According to r²SCAN, Mg2ZnSn3O6 in Cm has an average electron effective mass of 0.30 m_e.
According to r²SCAN+rVV10, Cs2CoSeSF in Cm (under uniaxial strain of -1% in the [11-20] direction) (remark: doubtful) has an average electron effective mass of 0.88 m_e.
At the rVV10 level, C3H3BrO2 in Cmc2_1 (at p = 2 GPa) (remark: doubtful) shows an average electron effective mass of 2.54 m_e.
According to PBEsol, Pb2Ti4O9F2 in C2/m (remark: doubtful) has an average electron effective mass of 1.74 m_e.
According to WC, LaScAl2O6 in P-3m1 (remark: doubtful) has an average electron effective mass of 2.28 m_e.
At the LDA level, C24H16N2 in P2_1/c (remark: doubtful) shows an average electron effective mass of 3.65 m_e.
According to r²SCAN, CH4N2Se in Pmc2_1 (shear strain of +1.8% between the [100] and [001] directions) has an average electron effective mass of 1.90 m_e.
At the PBEsol level, InGaS3 in P61 (+2% biaxial strain in the (0001) plane) shows an average electron effective mass of 0.22 m_e.
According to HSE06, C4H12Cl2CoN20 in P4nc (at p = 8 GPa) has an average electron effective mass of 2.64 m_e.
According to GLLB-SC, orthorhombic FeSi2 (-2% biaxial strain parallel to (010)) has an average electron effective mass of 3.51 m_e.
At the r²SCAN level, ordered Hg0.4Mg0.6S0.8Se0.2 in R3m shows an average electron effective mass of 0.16 m_e.
According to GLLB-SC, scheelite-type SrMoO4 (at p = 16 GPa) has an average electron effective mass of 3.94 m_e.